First-principles data

Hf$_{4}$CO in I4$_{1}$md by MS-B86bl → average DOS within approximately ±0.4 eV of the Fermi level 0.416 states/eV per atom
HfTi3Se8 in C2/m, at 1.5 GPa by revTPSS → average DOS within approximately ±0.4 eV of the Fermi level 0.261 states/eV per atom
ZrScZn$_{4}$ in P6$_{3}$mc, at the lattice parameters of ScAgZn$_{4}$ by r2SCAN+SOC → average DOS within approximately ±0.4 eV of the Fermi level 0.865 states/eV per atom
PdPt3Si4 in Pm by rSCAN → average DOS within approximately ±0.4 eV of the Fermi level 0.240 states/eV per atom
Ti$_{2}$CoIrGe$_{2}$ in Pmc2$_{1}$ by HSE06 → average DOS within approximately ±0.4 eV of the Fermi level 0.501 states/eV per atom
Ga$_{4}$Al$_{2}$N$_{3}$AsP$_{2}$ in R3, biaxially strained by +1.6% in the (0001) plane by PBEsol → average DOS within approximately ±0.4 eV of the Fermi level 0.085 states/eV per atom, strain energy E$_{s}$ 5.518 meV atom⁻¹, average in-plane stress (tensile positive) 3.495 GPa
AgAuAl in Amm2 by LDA → average DOS within approximately ±0.4 eV of the Fermi level 0.244 states/eV per atom
Cu$_{3}$Mo$_{13}$ in Amm2 by PBEsol → average DOS within approximately ±0.4 eV of the Fermi level 0.815 states/eV per atom